Compound & Symmetry & Functional & Volume [Å³ per atom] \\
\hline
Cu2WSe4 & I-42m & r²SCAN+D4 & 23.7 \\
RbP4N7 & Pnma & r2SCAN & 12.0 \\